DFT results

initially unpassivated 4H-SiC(11-20) with 0.9 nm⁻² adsorbed S, reaction S(g) → S(surface), 1.07 nm² slab cell by RPBE//r2SCAN+rVV10 (remark: r2SCAN+rVV10 missed its lab check on metals) -> mean ΔE_rxn from zero up to this coverage -4.07 eV
(CH3)2NNH2* → CH3N(CH2)NH2* + H* on Mo(110) precovered with 1.7 C6H6/nm², slab cell with a surface area of 1.75 nm² by RPBE//rev-vdW-DF2 (remark: any barrier to entering the layer is left out) -> transition-state energy referenced to the vapour-phase reactant 0.53 eV
alpha-AlF3 (01-12), 6-fold coordinated site, reaction Al(C2H5)2* + F* + C2H6(g) → Al(C2H5)3* + HF(g) at a top Al atom (originally bonded to 6 F), 1.92 nm² slab cell by rev-vdW-DF2//r2SCAN+rVV10 (remark: not checked against measurements; a state may be metastable) -> reaction energy ΔE for taking up the ligand 2.96 eV
otherwise passivated Si(001)-(2×1):H surface, reaction GeH3SiH3(g) → GeH3* + SiH3* (dissociative adsorption) at the two atoms of one dimer (bare Si and bare Si), A_cell = 2.36 nm² by r2SCAN+rVV10 -> change in zero-point energy from the adsorbed initial state to the transition state -0.07 eV, ZPE(TS) − ZPE(separated reactants) -0.06 eV, zero-point energy correction to the adsorption energy before reaction 0.01 eV, zero-point correction to the energy of reaction, from isolated reactants to the product 0.03 eV
monoclinic zirconia (space group P2_1/c), (N_O–Mg_Zr) defect complex, charge +2, spin 1/2, on the O site with 3 Zr at a mean 2.09 Å, about C1 symmetry, nucleus: Zr with 7 O at 2.04 to 2.47 Å, 3.54 Å from the atom with the most spin by DD-PBE0 on HSE06 geometries -> e²qQ/h (⁹¹Zr) -48.3 MHz, atomic spin population (Voronoi partitioning) 0.004 electrons
hexagonal gallium nitride, (Li_Ga–B_Ga) defect complex, charge -1, spin 1/2, about C1 symmetry, nucleus: Ga with 4 N at 1.93 to 2.01 Å, 2.01 Å from the atom with the most spin by DD-PBE0 on HSE06 geometries -> ⁶⁹Ga quadrupolar coupling constant CQ 19.0 MHz, atomic spin population (Voronoi partitioning) -0.006 electrons
Si0.5Ge0.5(100)(2×1) surface with one hydrogen atom bonded to each end of every dimer, C atom (in C2H5Zn; bonded to 3 H and C) of the adsorbed product of the step Si-H* + ZnEt2 → Si-ZnEt* + C2H6, coverage = 0.82/nm2 by PBEsol ΔSCF on r2SCAN+rVV10 geometries (remark: not checked against measurements; one random arrangement of the alloy; the product may have lower forms) -> C 1s binding energy shift vs. C bonded to 3 H and C in gas-phase DEZ -1.15 eV
amorphous In-Ga oxide (In:Ga = 1:1), In atom (bonded to 5 O and 1 H; to 5 O without the defect; 1.94 Å from the defect) at an O vacancy holding two H (charge 0; as two H on metals; the missing O was bonded to 2 In and 2 Ga; nearest metals Ga at 2.2 Å, Ga at 2.2 Å, In at 2.3 Å, In at 2.8 Å and In at 3.4 Å) by r2SCAN (remark: not checked against measurements; a learned potential made the glass; with the core hole its sign may differ) -> ΔEB(In 1s, initial state) with respect to the pristine-film In average -0.33 eV, initial-state chemical shift of the In 1s XPS binding energy from the same atom's defect-free value -0.24 eV
product complex for the gas-phase abstraction reaction ZrF4 + SiCl3 → ZrF3 + SiCl3F, multiplicity = 2 by ωB97X-D3(BJ) -> d(Zr–F) for the bond broken by the reaction 4.65 angstrom, Mayer bond index of the Zr-F bond that the reaction cleaves 0.00, Si-F internuclear distance for the bond formed in going from reactants to products 1.60 angstrom, Mayer bond order for the silicon–fluorine bond established in the course of the reaction 1.16
extra hydrogen atom in an interstitial position near the Al2O3/SiC(0001) boundary (4H polytype), 0.4 Å from interface 2 on the amorphous Al2O3 side, C face (000-1) of 4H-SiC, q = +1: 1 C bonds, q = -1: 1 C bonds by r2SCAN (remark: one site in one model; one charge is only metastable; includes a wider rearrangement of the stack; the same calculation in HSE06 missed its lab check) -> Et − Ev (+1/-1), 4H-SiC -0.02 eV
amorphous Al2O3/amorphous InGaZnO4 heterostructure, O atom (bonded to 1 Ga at 1.90 Å, 1 Zn at 1.97 Å and 2 In at 2.15 to 2.25 Å; 3.2 Å from the defect's centre; 7.0 Å into the amorphous InGaZnO4 from the other interface) at an O vacancy with added 2 H (charge +2; 6.8 Å into the amorphous InGaZnO4 from the interface) in a stack by PBEsol ΔSCF on HSE06 geometries (remark: atoms' shifts narrowly missed their lab check; one small model of the interface; includes a wider rearrangement of the stack; atoms move off their sites) -> O 1s core-level shift relative to the same atom in the defect-free structure 0.58 eV, O 1s core-level shift in the initial-state approximation, with respect to the same atom in the absence of the defect 0.47 eV, O 1s ΔBE, final-state part (with defect minus without, same atom) 0.11 eV
pristine TiN (100) facet, surface N atom (bonded to 5 Ti, and to W of the adsorbate; level with the adsorbate-free surface's top heavy atom) beside intact adsorbed WCl5, coverage = 0.86/nm2 by r2SCAN+rVV10 -> shortest N-Ti bond distance 2.03 angstrom, longest N–Ti bond length 2.16 angstrom, distance from surface N to the bonded W atom of the adsorbate 2.15 angstrom
indium zinc oxide (amorphous, 1 In per 2 Zn), O atom (bonded to 2 In and 2 Zn; 3.45 Å from the defect) at interstitial H (charge +1; as a hydroxyl; nearest metals Zn at 2.2 Å, Zn at 2.5 Å, In at 2.6 Å, In at 2.6 Å and In at 2.8 Å) by LAK on r2SCAN geometries (remark: such values missed their lab check; a learned potential made the glass) -> oxygen-17 quadrupolar coupling C_Q 2.59 MHz
AlN(0001) surface with three F atoms per four surface Al atoms, surface Al atom (bonded to F and 3 N; 1.7 Å below the adsorbate-free surface's top heavy atom; one of 2 alike) beside reacted HBr (split into Br (on Al) and H (on F)), coverage = 1.00/nm2 by r2SCAN ΔSCF on r2SCAN+rVV10 geometries (remark: its lab check passed, but had no case like this; the slab has an unscreened polarization field; other products may be lower) -> Al 2p3/2 final-state shift vs. the substrate line 0.42 eV
OH- and H-passivated Ge(100)-2×1 (one of each per dimer, OH lining one side of the row and H the other), Si atom (in SiH4, which has no bond to the surface; bonded to 4 H) of reacted Si2H6 (split into H3OSi (with OH from the slab, on Ge) and H4Si (with no bond to the surface)), coverage = 0.78/nm2 by r2SCAN ΔSCF on r2SCAN+rVV10 geometries (remark: its lab check passed, but had no case like this; other products may be lower) -> Si 2p3/2 BE (vs. E_vac of the adsorbate-free surface, one-point calibration to experiment) 105.40 eV
SiH3SiH2SiH2 adsorbed on the CO-precovered Si-terminated CoSi2(111) surface (3.6 CO/nm²), slab cell with a surface area of 1.12 nm² by optB88-vdW//rev-vdW-DF2 (remark: the same calculation in rev-vdW-DF2 missed its lab check on clean surfaces) -> formation energy with SiH4(g) and H2(g) as reference states -0.70 eV